{"formula": "TaC", "sg": "Fm-3m", "case": "N bound to the Ta vacancy, N coordination: 5 Ta, host C off-site, includes vacancy creation, reference states: gaseous N2 for N, pure element for removed Ta", "xc": "r2SCAN+rVV10 on rescaled r2SCAN geometries", "remark": "not checked against measurements", "heat of solution without zero-point correction [eV]": 4.59, "zero-point-corrected dissolution energy (zero-point term from r²SCAN) [eV]": 4.60}
{"formula": "an extra Ru atom in amorphous InGaZnO4", "case": "charge +4, Fermi level at mid-gap, mean over cells' lowest sites", "xc": "PBEsol on r2SCAN geometries", "remark": "not checked against measurements; a learned potential made the glass", "solution energy relative to bulk Ru [eV]": -0.69, "E_sol (ref. free Ru atom) [eV]": -8.45}
{"formula": "copper interstitial in amorphous Ru50Zr50", "case": "largest-void insertion with ionic relaxation, mean of the per-site values", "xc": "DFT (r2SCAN)", "remark": "not checked against measurements; a learned potential made the glass", "solution energy relative to bulk Cu [eV]": 0.16, "insertion energy at the transition state of the easiest hop, with respect to bulk Cu [eV]": 0.81}
{"formula": "Ti2N", "sg": "P42/mnm", "case": "Ni on Ti's site, rich limits set by the pure elements or spontaneous vacancies, ignoring other compounds", "xc": "PBEsol on r2SCAN geometries", "remark": "not checked against measurements", "Ni impurity formation energy in the Ti-rich limit, referenced to bulk Ni [eV]": 2.56, "Ni impurity formation energy in the N-rich limit, referenced to bulk Ni [eV]": 0.35}
{"formula": "an extra Cu atom in amorphous Cu50Zr50", "case": "relaxed from the largest voids, mean over sites", "xc": "RPBE on r2SCAN geometries", "remark": "not checked against measurements; a learned potential made the glass", "solution energy relative to bulk Cu [eV]": 0.05}
{"formula": "TiN", "sg": "Fm-3m", "case": "Zn substitutional on Ti (ZnTi)", "xc": "RPBE on r2SCAN geometries", "remark": "not checked against measurements", "solution energy of Zn relative to bulk Zn and bulk Ti [eV]": 3.89}
{"formula": "Mo", "sg": "Im-3m", "case": "vacancy-trapped carbon, C coordinated by 5 Mo, vacancy formation energy included, C referenced to diamond", "xc": "r2SCAN+rVV10 on rescaled r2SCAN geometries", "remark": "not checked against measurements", "heat of solution without zero-point correction [eV]": 2.96}
{"formula": "TiAl", "sg": "P4/mmm", "case": "C interstitial (C_{i}), C incorporated from CH4 with loss of H2, at its preferred site coordinated to 2 Al and 4 Ti", "xc": "r2SCAN+rVV10 on rescaled r2SCAN geometries", "remark": "not checked against measurements; run without spin, though r2SCAN would give the crystal moments", "heat of solution without zero-point correction [eV]": 0.45, "zero-point-corrected dissolution energy (zero-point term from r²SCAN) [eV]": -0.10}
{"formula": "silver interstitial in amorphous Ti42Si8N50", "case": "largest-void insertion with ionic relaxation, mean of the per-site values", "xc": "RPBE on r2SCAN geometries", "remark": "not checked against measurements; a learned potential made the glass; the glass settled further at some sites", "solution energy relative to bulk Ag [eV]": 1.17}
{"formula": "Nb", "sg": "Im-3m", "case": "Co at a substitutional site (CoNb)", "xc": "DFT (r2SCAN)", "remark": "not checked against measurements", "solution energy of Co relative to bulk Co [eV]": 0.05}
{"formula": "TiSi2", "sg": "Fddd", "case": "P trapped at a vacancy of Si, P next to 5 Ti and 9 Si, including the vacancy's formation, P taken from PH3 with release of H2, removed Si referred to the pure element", "xc": "RPBE on rescaled r2SCAN geometries", "remark": "not checked against measurements", "heat of solution without zero-point correction [eV]": -0.23, "zero-point-corrected dissolution energy (zero-point term from r²SCAN) [eV]": -0.41}
{"formula": "Ti5Si3", "sg": "P63/mcm", "case": "Pt interstitial (Pt_{i})", "xc": "RPBE on r2SCAN geometries", "remark": "not checked against measurements; a lower electronic state may exist", "solution energy of Pt relative to bulk Pt [eV]": 0.23}
{"formula": "La atom dissolved interstitially in amorphous SiBCN with 8% H content", "case": "q = +1 e, Fermi level in mid-gap, arithmetic mean over the global-minimum sites of the cells", "xc": "PBEsol on r2SCAN geometries", "remark": "not checked against measurements; the glass is a bond-switching model; the guest binds to a flaw of the glass in some cells; the glass settled further in some cells; this method may prefer other sites", "solution energy relative to bulk La [eV]": -3.18, "E_sol (ref. free La atom) [eV]": -7.92}
{"formula": "rhodium interstitial in amorphous SiO2", "case": "q = +2 e, Fermi level in mid-gap, arithmetic mean over the global-minimum sites of the cells", "xc": "r2SCAN+rVV10 on r2SCAN geometries", "remark": "not checked against measurements; a learned potential made the glass", "solution energy relative to bulk Rh [eV]": 6.03, "E_sol (ref. free Rh atom) [eV]": 0.24}
{"formula": "Ir", "sg": "Fm-3m", "case": "Cl interstitial (Cl_{i}), preferred site, Cl with 4 Ir nearest neighbors, HCl as Cl source and H2 as by-product", "xc": "PBEsol on rescaled r2SCAN geometries", "remark": "not checked against measurements; the small cell strains the interstitial, raising its energy", "heat of solution without zero-point correction [eV]": 9.19, "zero-point-corrected dissolution energy (zero-point term from r²SCAN) [eV]": 9.24}
{"formula": "NiAl", "sg": "Pm-3m", "case": "Ag on Al's site, rich limits set by the pure elements or spontaneous vacancies, ignoring other compounds", "xc": "RPBE on r2SCAN geometries", "remark": "not checked against measurements", "Ag impurity formation energy in the Ni-rich limit, referenced to bulk Ag [eV]": 0.47, "Ag impurity formation energy in the Al-rich limit, referenced to bulk Ag [eV]": 1.51}
{"formula": "MoN", "sg": "Pnma", "case": "H trapped at a vacancy of N, H next to 6 Mo, including the vacancy's formation, H taken from H2 gas, removed N referred to the pure element", "xc": "r2SCAN+rVV10 on rescaled r2SCAN geometries", "remark": "not checked against measurements; the defect's cell may have distorted, which slightly raises its energy", "heat of solution without zero-point correction [eV]": 2.01, "zero-point-corrected dissolution energy (zero-point term from r²SCAN) [eV]": 2.01}
{"formula": "gallium interstitial in amorphous Si2N2O", "case": "charge state 0, averaged over the lowest-energy site in each cell", "xc": "r2SCAN+rVV10 on r2SCAN geometries", "remark": "not checked against measurements; a learned potential made the glass; the guest binds to a flaw of the glass in some cells; an electronic state is unsure", "solution energy relative to bulk Ga [eV]": 1.26, "E_sol (ref. free Ga atom) [eV]": -1.77}
{"formula": "amorphous HfO2 network", "case": "one H2O molecule, most stable site in a single supercell, center 2.08 Å from the nearest unperturbed host atom, shortest guest–host distance d(H–O) = 1.43 Å", "xc": "r2SCAN on r2SCAN+rVV10 geometries", "remark": "not checked against measurements; a learned potential made the glass; bonds of the glass change; for the intact gas, which may also react with the glass", "energy of solution from the gas phase (negative if energetically favourable) [eV]": -0.61}
{"formula": "organosilicate glass (SiCOH) with CH3/Si = 1 (Si22C22O33H66 model)", "case": "one CH4 molecule, site of lowest insertion energy in one supercell, nearest atom of the unperturbed glass 2.64 Å from its center, tightest contact H–H 2.31 Å", "xc": "PBE0-D3(BJ) on r2SCAN+rVV10 geometries", "remark": "not checked against measurements; the glass is a bond-switching model", "energy of solution from the gas phase (negative if energetically favourable) [eV]": -0.27}
{"formula": "MoSi2", "sg": "I4/mmm", "case": "Ta substitutional on Mo (TaMo)", "xc": "PBEsol on r2SCAN geometries", "remark": "not checked against measurements; may not be converged with the cell's size", "solution energy of Ta relative to bulk Ta and bulk Mo [eV]": 0.38}
{"formula": "phosphosilicate glass with one P to eight Si (modelled as Si32P4O74)", "case": "one Ar atom, at one cell's lowest site, centred 3.31 Å from the nearest atom of the undisturbed glass, closest contact Ar to O 3.32 Å", "xc": "PBE0-D3(BJ) on r2SCAN+rVV10 geometries", "remark": "not checked against measurements; the glass is a bond-switching model", "energy of solution from the gas phase (negative if energetically favourable) [eV]": -0.25}
{"formula": "single Ru atom inserted into the a-Si:H network at 10 at.% H", "case": "q = +1 e, Fermi level in mid-gap, arithmetic mean over the global-minimum sites of the cells", "xc": "DFT (r2SCAN)", "remark": "not checked against measurements; a learned potential made the glass; an electronic state is unsure; charge or spin leaves the guest in some cells; the glass settled further in some cells", "solution energy relative to bulk Ru [eV]": -0.24, "E_sol (ref. free Ru atom) [eV]": -6.51}
{"formula": "Mo2C", "sg": "Pbcn", "case": "W substitutional on Mo (WMo), chemical potentials bounded by the elemental phases or spontaneous vacancy formation, competing compounds not considered", "xc": "PBEsol on r2SCAN geometries", "remark": "not checked against measurements", "W impurity formation energy in the Mo-rich limit, referenced to bulk W [eV]": 0.11, "W impurity formation energy in the C-rich limit, referenced to bulk W [eV]": -0.19}
{"formula": "a-SiC:H with 42 at.% H (modeled as Si40C44H60)", "case": "one CO molecule, most stable site in a single supercell, center 2.43 Å from the nearest unperturbed host atom, shortest guest–host distance d(C–H) = 2.40 Å", "xc": "r2SCAN+rVV10", "remark": "not checked against measurements; the glass is a bond-switching model; for the intact gas, which may also react with the glass", "energy of solution from the gas phase (negative if energetically favourable) [eV]": -0.24, "ΔZPE of dissolution [eV]": 0.03}
{"formula": "amorphous SiO2 of low density", "case": "one N2 molecule, at one cell's lowest site, centred 3.28 Å from the nearest atom of the undisturbed glass, closest contact N to O 3.17 Å", "xc": "r2SCAN on r2SCAN+rVV10 geometries", "remark": "not checked against measurements; the glass is a bond-switching model", "energy of solution from the gas phase (negative if energetically favourable) [eV]": -0.08}
{"formula": "ruthenium interstitial in amorphous LaAlO3", "case": "charge state 0, averaged over the lowest-energy site in each cell", "xc": "HSE06 on r2SCAN geometries", "remark": "not checked against measurements; a learned potential made the glass", "E_sol (ref. free Ru atom) [eV]": -2.01}
{"formula": "Al3Sc", "sg": "Pm-3m", "case": "Mn substitutional on Al (MnAl)", "xc": "DFT (r2SCAN)", "remark": "not checked against measurements", "solution energy of Mn relative to bulk Mn and bulk Al [eV]": 0.31}
{"formula": "VN", "sg": "P-6m2", "case": "interstitial Al", "xc": "DFT (r2SCAN)", "remark": "not checked against measurements; a structure wasn't relaxed in its final electronic state", "solution energy of Al relative to bulk Al [eV]": 8.49}
{"formula": "ZrN", "sg": "Fm-3m", "case": "Cu substitutional on N (CuN)", "xc": "DFT (r2SCAN)", "remark": "not checked against measurements", "Cu impurity formation energy, referenced to bulk Cu and N2 [eV]": 5.83}
{"formula": "extra Na atom in fluorosilicate glass (SiOF) with 7% F", "case": "q = +1 e, Fermi level in mid-gap, arithmetic mean over the global-minimum sites of the cells", "xc": "HSE06 on r2SCAN geometries", "remark": "not checked against measurements; the glass is a bond-switching model", "E_sol (ref. free Na atom) [eV]": -3.10}
{"formula": "Al", "sg": "Fm-3m", "case": "B interstitial (B_{i}), energetically preferred site, surrounded by 6 Al, B chemical potential set by rhombohedral α-B", "xc": "RPBE on rescaled r2SCAN geometries", "remark": "the same calculation in r2SCAN missed its lab check on heats of solution", "heat of solution without zero-point correction [eV]": 1.47}